Simulation summary

formula	symmetry	case	experimental value	method	result
BeCd$_2$InLiMgS$_6$	P2/m	-	-	r2SCAN+rVV10	rigidity modulus 15 GPa; elastic modulus (E) 39 GPa
olivine Mg$_2$O$_4$Si (1 0 0) surface	-	-	-	band alignment in G0W0 (on r2SCAN's bands)	ionisation potential of the most stable crystal face from one-shot GW 7.79 eV; E$_{vac}$ − E$_{CBM}$ (G0W0, most stable face) -0.72 eV
CuLiLu$_2$Se$_4$	Pm	-	-	r2SCAN+rVV10	total magnetic moment per atom 0.00 Bohr magnetons per atom
GdTlSe2	#227	neutral v_Se defect, Se-rich limit	-	DFT (r2SCAN)	defect formation energy 4.06 eV
Bi2SbSe3	P-3m1	-	-	HSE06 with spin-orbit coupling	computed VBM–CBM gap 0.00 eV
CdGa24PbAs26	R3	-	-	r2SCANh	computed VBM–CBM gap 1.06 eV
AuBi$_7$Cu$_8$P$_{16}$Se$_{48}$	C2	-	-	HSE06+D3	ΔH$_f$ -0.20 eV atom⁻¹
HfSeSi	P4/nmm	-	density 8.65 g/cm³ (tetragonal, X-ray density)	DFT (r2SCAN)	calculated density 8.20 g/cm^3; decomposition energy ΔE$_d$ (compound minus competing phases) -36 meV atom⁻¹; cohesive energy per atom 5.62 eV atom⁻¹; DOS at the Fermi level 0.17 per eV per atom